Q: What does DFT (PBEsol) give for monoclinic Tl₂Al₂SeS₃ (#12)?
A: The density is 4.762 g/cm3, the average nearest-neighbor distance is 2.449 angstrom, the lattice parameter a is 10.71 angstrom, the b is 5.804 angstrom, the cell length c is 14.34 angstrom and the angle between the a and c axes of the conventional cell is 93.56 deg.

Q: What does DFT (PBEsol) give for PdMn2B (Cmcm) (remark: not the ground state)?
A: The density is 9.104 g/cm3, the average nearest-neighbor distance is 2.152 angstrom, the lattice parameter a is 3.108 angstrom, the b is 8.101 angstrom, the cell length c is 6.581 angstrom and the ⟨d⟩ from the Mn site to its 2 NNs is 2.105 angstrom.

Q: What does DFT (PBEsol) give for monoclinic K₄TiVF₁₀ (#12)?
A: The density is 2.791 g/cm3, the average nearest-neighbor distance is 2.111 angstrom, the lattice parameter a is 7.172 angstrom, the b is 11.24 angstrom, the cell length c is 7.171 angstrom and the angle between the a and c axes of the conventional cell is 113.6 deg.

Task: estimate the r2SCAN meta-GGA result for Cd2N (Pbcn).
Answer: density 7.830 g/cm3, average nearest-neighbor distance 2.340 angstrom, lattice parameter a 5.240 angstrom, b 6.621 angstrom, cell length c 5.840 angstrom and ⟨d⟩ from the Cd site to its 3 NNs 2.344 angstrom